Simulation summary

BaAg3Au2 (P6/mmm) was studied in r2SCAN, where its states at Fermi level with spin-orbit coupling equals 0.49 per eV per atom.
Within r2SCAN, CaPtAs (P$\bar{6}$m2, hexagonal) is found to have a states at Fermi level with spin-orbit coupling of 0.54 per eV per atom.
Within r2SCAN, Na2CrIr2S6 (C2/m) is found to have a states at Fermi level with spin-orbit coupling of 0.52 per eV per atom and a cohesive energy with spin-orbit coupling of 4.13 eV/atom.
Na$_3$PaPu$_2$S$_6$ (C2/m, monoclinic) was studied in r2SCAN, where its states at Fermi level with spin-orbit coupling equals 0.60 per eV per atom.
Within r2SCAN, Co$_4$InSn$_6$ (I$\bar{4}$2m, tetragonal) is found to have a states at Fermi level with spin-orbit coupling of 0.45 per eV per atom.
RuIr (Pmma, orthorhombic) was studied in r2SCAN, where its states at Fermi level with spin-orbit coupling equals 0.91 per eV per atom and its cohesive energy with spin-orbit coupling equals 6.30 eV/atom.
Sc$_6$Ru$_5$Ir (Immm, orthorhombic) was studied in r2SCAN, where its states at Fermi level with spin-orbit coupling equals 0.63 per eV per atom and its cohesive energy with spin-orbit coupling equals 5.75 eV/atom.
La$_2$UZrN$_4$ (P2/m, monoclinic) was studied in r2SCAN, where its states at Fermi level with spin-orbit coupling equals 0.34 per eV per atom.